DFT results

* W2CrPdN (space group P4/mmm): OFR2 computed VBM–CBM gap 0.00 eV
* Mg5La6Ag (space group Cmmm): HSE computed VBM–CBM gap 0.00 eV
* BaGa5, thin film exposing the (10-10) face, thickness ≈ 8 Å: rMS-RPBEl computed VBM–CBM gap 0.00 eV
* La3Y2Au3, thin film exposing the (001) face, ca. 11 Å thick, in the ordered crystal's own setting, outermost Y sites occupied by Sc: HSE computed VBM–CBM gap 0.00 eV
* BaFe2Se4 (space group I4/m): r²SCAN (remark: not the ground state; doubtful) computed VBM–CBM gap 0.00 eV
* (010)-oriented SnSi2Ge3 surface (space group Cmc2_1), H-terminated 10.5 Å slab: DFT-LDA (remark: doubtful: the gap is so narrow that the bands may be crossed or inverted) computed VBM–CBM gap 0.13 eV
* ZrTi3Au4In8 (space group I4/mmm): vdW-DF2 computed VBM–CBM gap 0.00 eV
* Ag2TlAsS4 (space group I222): r²SCAN computed VBM–CBM gap 0.95 eV
* SnGe2C3Si2 (space group P1): r²SCAN computed VBM–CBM gap 0.23 eV
* (10-10)-oriented Y2ZrRh3 surface (space group P-3m1), 16.3 Å slab: HSE computed VBM–CBM gap 0.00 eV
* (001)-oriented Sc5BiSe4 surface (space group Immm), 9.7 Å slab: HSEsol computed VBM–CBM gap 0.00 eV
* Cd4HgS4Se (space group R3m): N12 computed VBM–CBM gap 0.57 eV
* (11-20)-oriented InZnVF6 surface (space group P312), 5.3 Å slab: HSE computed VBM–CBM gap 4.17 eV
* ScCu4P2 (space group R-3m): HSE computed VBM–CBM gap 0.00 eV
* Pt4Ag2SeS5 (space group Cm): HSE computed VBM–CBM gap 0.96 eV
* (001)-oriented Sr4O3F2 surface (space group C2/m), 15.3 Å slab: HSE12 computed VBM–CBM gap 4.90 eV